[r2SCAN+rVV10] free-standing ZrO2 slab (parent phase: monoclinic P21/c, orientation: (001), cation layers: 6), p(2×1), clean surfaces, 1 substitutional Be at Zr sites with 1 O vacancy per 54 Å² cell, dopants in the surface cation layer (remark: not checked against measurements): mean effective coordination number (ECoN) of Be = 2.9, average Be bond length = 1.553 Å, mean Be Bader charge = 1.72 e, shortest Be–V_O distance = 2.78 Å, mean change in the vectors of bonds distant from the dopant sites = 0.01 Å